First-principles data

ZrReS₃Te (P3m1) (+1.2% (0001) biaxial strain) was studied in r2SCAN, where its computed band gap equals 0.00 eV.